Calculated properties

When GaZn$_2$Hf$_2$ (Cmmm, orthorhombic) is calculated with r²SCAN, the ε$_1$ at 633 nm is 2.4 and the imaginary part of the dielectric function at 633 nm is 20.
We ran r²SCAN on Sn$_3$Zr (Cmcm, orthorhombic) and found that its ε$_1$ at 633 nm is -0.24 and its imaginary part of the dielectric function at 633 nm is 33.
We ran r²SCAN on CuAl2-type dimanganese boride and found that its ε$_1$ at 633 nm is 8.6 and its imaginary part of the dielectric function at 633 nm is 28.
We ran r²SCAN on SnHfScC (P6$_3$mc, hexagonal) and found that its ε$_1$ at 633 nm is 3.3 and its imaginary part of the dielectric function at 633 nm is 19.
When V$_2$Ba$_2$O$_5$ (P4/mmm, tetragonal) is calculated with r2SCAN+U, the ε$_1$ at 633 nm is 4.4 and the imaginary part of the dielectric function at 633 nm is 0.54.
We ran r²SCAN on Ag$_6$La$_5$Ba (Cmmm, orthorhombic) and found that its ε$_1$ at 633 nm is -1.4 and its imaginary part of the dielectric function at 633 nm is 12.
We ran r²SCAN on Ta2Pt9Al (P4/mmm) and found that its ε$_1$ at 633 nm is 20 and its imaginary part of the dielectric function at 633 nm is 28.
We ran r2SCAN+rVV10 on Ag$_3$SrSe$_3$ (R-3, rhombohedral) and found that its ε$_1$ at 633 nm is 3.4 and its imaginary part of the dielectric function at 633 nm is 0.17.
We ran r2SCAN+rVV10 on HI$_2$ (C2/m, monoclinic) and found that its ε$_1$ at 633 nm is 0.50 and its imaginary part of the dielectric function at 633 nm is 0.91.
We ran r²SCAN on NiFe$_2$Mn (I4/mmm, tetragonal) and found that its ε$_1$ at 633 nm is 4.3 and its imaginary part of the dielectric function at 633 nm is 29.
We ran r²SCAN on Mo$_6$Ta$_5$Hf (Immm, orthorhombic) and found that its ε$_1$ at 633 nm is -2.5 and its imaginary part of the dielectric function at 633 nm is 14.
We ran r²SCAN on V2FePd (P4/mmm) and found that its ε$_1$ at 633 nm is -4.9 and its imaginary part of the dielectric function at 633 nm is 29.
When Ru$_6$VNb$_5$ (Immm, orthorhombic) is calculated with r²SCAN, the ε$_1$ at 633 nm is 9.6 and the imaginary part of the dielectric function at 633 nm is 39.
When Y3Pt2Ge3 (Cmcm) is calculated with r²SCAN, the ε$_1$ at 633 nm is 4.7 and the imaginary part of the dielectric function at 633 nm is 19.
We ran r²SCAN on ZnAgZr (C2/m, monoclinic) and found that its ε$_1$ at 633 nm is -3.5 and its imaginary part of the dielectric function at 633 nm is 20.
When ZnNi$_3$Mg$_2$ (R-3m, rhombohedral) is calculated with r²SCAN, the ε$_1$ at 633 nm is -13 and the imaginary part of the dielectric function at 633 nm is 15.
When hafnium phosphide (HfP) (R3m, rhombohedral) is calculated with r²SCAN, the ε$_1$ at 633 nm is 3.3 and the imaginary part of the dielectric function at 633 nm is 22.
When Ga$_2$RhLa (Cmcm, orthorhombic) is calculated with r²SCAN, the ε$_1$ at 633 nm is -0.56 and the imaginary part of the dielectric function at 633 nm is 21.
We ran r2SCAN+rVV10 on La$_4$GeSe$_2$S (Imma, orthorhombic) and found that its ε$_1$ at 633 nm is 3.1 and its imaginary part of the dielectric function at 633 nm is 6.6.
When Co3CuAl4 (P4/mmm) is calculated with r²SCAN, the ε$_1$ at 633 nm is -2.1 and the imaginary part of the dielectric function at 633 nm is 14.
When ZrTiTe (Pnma) is calculated with r²SCAN, the ε$_1$ at 633 nm is 1.1 and the imaginary part of the dielectric function at 633 nm is 21.
We ran r²SCAN on Y2Ru2In (P4/mbm) and found that its ε$_1$ at 633 nm is 1.4 and its imaginary part of the dielectric function at 633 nm is 27.
We ran r²SCAN on Ga$_9$Sc$_2$Y (P4/mmm, tetragonal) and found that its ε$_1$ at 633 nm is -10 and its imaginary part of the dielectric function at 633 nm is 37.
When Pt$_6$FeY (P4/mmm, tetragonal) is calculated with r²SCAN, the ε$_1$ at 633 nm is 3.3 and the imaginary part of the dielectric function at 633 nm is 32.